Compound  Space group  System  Method  Remark  Result
Nb2VGe6  C222  -  HSE  -  DOS within ~0.4 eV of EF 0.314 states/eV per atom
Y8Ge5Te  I-4  Ni at the Ge position (site 1 of 2), on 1 of 10 sublattice sites  HSE12  -  DOS within ~0.4 eV of EF 0.434 states/eV per atom
TiSi(010)  Cmcm  9.3 Å thick layer  GGA-PBEsol  -  DOS within ~0.2 eV of EF 0.903 states/eV per atom
CuAgSb2S4  Pmn21  -  HSE  -  V/N 22.5 A^3/atom
CuPSe  Pnma  -  HSE  doubtful: it includes the strain energy of another functional's geometry  E_f -0.21 eV per atom
ordered BeSn0.5Si0.5P2  I-4  Ga at the Be position (site 1 of 2), on 1 of 10 sublattice sites  HSE  -  computed maximum bandgap in the neighbourhood of the Fermi energy 1.551 eV; computed energy gap between occupied and unoccupied states 0.000 eV
ordered In0.2Al0.2Ga0.6Sb  Cm  -  HSE  -  computed band gap 0.79 eV
ordered Hf0.25Ti0.75Se2  P-3m1  -  LDA  -  DOS within ~0.4 eV of EF 0.338 states/eV per atom
Pt2Ni3B2  C2/m  -  HSE  doubtful: it includes the strain energy of another functional's geometry  E_f -0.24 eV per atom
Cs2SnBr4I2(100)  I4/mmm  15.9 Å thick layer  GAM  -  EA 4.96 eV
Cs3AuO  P63/mmc  neutral Cs vacancy, 30-atom cell, chemical potentials of the pure elements  SevenNet-0 (machine-learned potential)  -  energy of formation 1.21 eV
YRuSi(010)  Pnma  8.6 Å thick layer  GGA-PBEsol  -  DOS within ~0.2 eV of EF 0.712 states/eV per atom